Simulation summary

[PBEsol on HSE06 geometries] rutile SnO2 [P42/mnm], Sb on Sn's site next to Zn on Sn's site, charge 0, spin 1/2, about Cs symmetry, nucleus: Sn with 6 O at 2.00 to 2.13 Å, 2.13 Å from the atom with the most spin (remark: the isotropic part lacks core polarization): ¹¹⁹Sn isotropic hyperfine parameter = 164 MHz, ¹¹⁹Sn dipolar hyperfine coupling T (A∥ = a_iso + 2T) = 3.57 MHz